Simulation summary

CdPb3Se2Te2 (R-3m), on the lattice of Pb3ZnSe2Te2; DFT (r2SCAN); mean nearest-neighbour distance: 3.042 Å; average distance from the Cd site to its 6 nearest neighbors: 2.895 Å